Calculated properties

At the DFT-PBEsol level, LiSmS2 [#166] (sheared by +3.38% between the [0001] and [11-20] axes) shows a nearest-neighbor distance averaged over all atoms of 2.677 Å, a distance from lithium to the closest atom in its first coordination shell of 2.655 Å and a maximum first-shell Li–neighbour separation r_max of 2.782 Å. At the DFT-PBEsol level, Y2Rh3Ge [#166] shows an atomic volume of 17.2 A^3/atom. According to MS-PBEl, ScPt2Zn [#123] has a DOS within ~0.2 eV of E_F of 0.265 states/eV per atom and a mean Fermi velocity ⟨v_F⟩ of 7.674 10⁵ m/s. At the PET-OMat-S (machine-learned potential) level, InAlN2 [#156] (under uniaxial strain of +1.5% in the [0001] direction) shows an atomic volume of 13.4 A^3/atom. At the DFT-r2SCAN level, Na2SiN2 [#12] (remark: doubtful) shows a harmonic average of the effective mass of holes over crystal directions of 2.042 mₑ. At the PET-OMAD-S (machine-learned potential) level, D019 Ni3Sn ((0001) biaxial strain, ε = +1.6%) (remark: without LO-TO splitting) shows an ω_max(Γ) of 274 cm^-1. According to DFT-r2SCAN, In5As4Sb [#119] (under uniaxial strain of +1.6% in the [001] direction) has a lowest optical phonon frequency at Γ (imaginary shown as negative) of 37.83 cm^-1. At the DFT-HSE06 level, ScGaAl2N4 [#156] (at p = 1.5 GPa) shows a computed band gap E_g of 4.08 eV.